Simulation summary

crystal & symmetry & system & method & remark & ω_max(Γ) [1/cm] \\
\hline
rubidium cadmium thorium selenide (Rb₂CdThSe₄) & P2/m, #10 & - & PET-OMat-S (machine-learned potential) & without LO-TO splitting & 170 \\
RhSn2 & Fm-3m & -1% biaxial strain in the (001) plane & HISS & without LO-TO splitting & 177 \\